compound  space group  case  functional  remark  net magnetic moment μ [μB/atom]
YbGd2In3  No. 164  -  AM05+U  4f moments left out  2.44
BaTaRhO6  P312  (11-20) surface, 10.5 Å film  GGA-PBEsol  -  0.00
fergusonite GdNbO4  -  (010) face, 16.5 Å thick layer  GGA-PBEsol  -  1.17
Cs2RhF4Cl2  No. 139  (100) face, 13.8 Å thick layer  r²SCAN  -  0.11
IrNi4  -  (100) film, about 8 Å thick ({310} on the underlying cubic axes), with Pt for the outermost Ni  GGA-PBEsol  -  0.46
Pt2Cu  -  thin film exposing the (001) face, ≈11 Å thick, Pt → Ni substitution at the outermost Pt sites  HSE  -  0.34
CrIr5RhPd  No. 123  -  GGA-PBEsol  doubtful  0.04
FeIr2Rh  No. 139  (100) face, 7.6 Å thick layer  HSE03  -  1.18
TaCo5  Cmmm  (100) surface, 3.6 Å film  r2SCAN+rVV10  -  1.27
Mn3WFe2B4  No. 38  -  PBEsol+SOC  -  0.82
Sr2UCuAgS5  No. 8  -  GGA-PBEsol  -  0.20
MnAl  No. 221  (110) face, 6.2 Å thick layer  GGA-PBEsol  -  1.32
Sr2CoMoO6  No. 87  -  r2SCAN+rVV10  -  0.30
FeZn  No. 123  (110) face, 7.1 Å thick layer  LDA  -  1.22
TlMnVCl6  P312  (11-20) surface, 9.5 Å film  HSE  -  0.78
MnAl4  -  thin film exposing the (110) face, ~9 Å thick ({210} of the parent cubic lattice), outermost Al replaced by Tl  GGA-PBEsol  -  0.33